Computed values

r²SCAN predicts that CdGeAs2 (space group Pmc21) has a volume of 25.4 Å³ per atom. HSE gives Al2Te2S (space group Cc) a theoretical least direct gap of 3.30 eV and a theoretical band gap with spin-orbit coupling of 3.03 eV. r²SCAN gives Hf₉N₂₄Ta₇ (space group Pm) a formation energy of -1.47 eV per atom. r²SCAN predicts that Be₄KP₃(101̄4) (space group R3̄m) has an ionization potential of 3.76 eV. r²SCAN predicts that Ag₄Al₃Cd₂ (space group P6₃/mmc) has a density of 7.81 g/cm³, an energy above competing phases of 23 meV/atom, a cohesive energy of 2.74 eV/atom and a states at Fermi level of 0.19 per eV per atom. GGA-PBEsol predicts that Ca2Ti3Ge4 (space group P21/c) has a density of 5.11 g/cm³, an energy above competing phases of 75 meV/atom and a states at Fermi level of 0.97 per eV per atom. r2SCAN+U predicts that tetragonal Ba₂Cu₃O₆Y has a shear modulus of 47 GPa and a Young's modulus of 123 GPa. r²SCAN predicts that Sc₃SiTe₂ (space group C2/m) has a shear modulus of 45 GPa and a Young's modulus of 111 GPa. r2SCAN+rVV10 predicts that AlCuF₆ (space group C2/m) has a formation energy of -2.66 eV per atom. r2SCAN+U gives BiK₄O₁₆Sr₄V₃ (space group P1) a volume of 16.0 Å³ per atom. r2SCAN+rVV10 gives As₂GeO₇ (space group P2₁/c) a density of 4.24 g/cm³, an energy above competing phases of 13 meV/atom and a cohesive energy of 4.46 eV/atom. r2SCANh gives MnNi₇O₈ (space group Fm3̄m) a largest atomic moment of 4.15 μB, a magnetisation of 0.24 T and a lead of parallel spins over the best other order of -110 meV per magnetic atom. r2SCAN+rVV10 gives Ba₂SnTe₄ (space group P2₁/m) a density of 5.43 g/cm³, an energy above competing phases of 37 meV/atom and a cohesive energy of 3.84 eV/atom. r2SCAN+rVV10 gives In₂₆LiMoP₂₆ (space group F4̄3m) a net magnetic moment of 0.09 μB per atom. HSE06 with spin-orbit coupling where it matters, at 300 K predicts that BeGeN2 (space group Pmc21) (carriers: holes) has a density-of-states mass of the holes in HSE06 of 1.19 mₑ. r²SCAN gives Ge₂S₈Sc₈Th(131) (space group C2) a surface energy of 0.84 J/m².